With r2SCAN+rVV10, we obtain for Gd2Cs2Sb2Se9 (C2/m) a maximum local magnetic moment of 7.00 μ_B, a μ_0M_s of 0.00 T and an energy gain of the FM state over the most stable alternative spin configuration of -1 meV per magnetic atom.